Computed values

InAl6Sb7 [R3m]; RPBE; average volume per atom: 32.0 Å³/atom
Pt2Si [Pnma]; PBEsol; DOS within ~0.4 eV of E_F: 0.159 states/eV per atom
Ge2Pb3C3Sn2 [P3m1]; LDA; average volume per atom: 21.0 Å³/atom
Na2HgO2 [I4/mmm], +1.2% shear strain between [100] and [001]; HSE06@PBE; calculated band gap E_g: 3.19 eV
cubic hafnium oxide [Fm-3m], at 12 GPa; HSE06; calculated band gap E_g: 5.56 eV [lab value: HfO2 (phase not stated) at ambient pressure: band gap 5.8 eV]
Cs2ClBr [Fm-3m]; RPBE (remark: doubtful); hole conductivity effective mass (directional harmonic mean): 1.289 m_e
Li2VBiO6 [R3]; B3LYP; calculated lowest direct band-gap energy E_dir: 2.792 eV
Ti4Co5Ni [P4/mmm], +2.4% uniaxial strain along [100], other dimensions held; PBE (remark: doubtful: the run may have ended in a false, metastable or unconverged electronic or spin state); magnetic moment: 0.16 Bohr magnetons per atom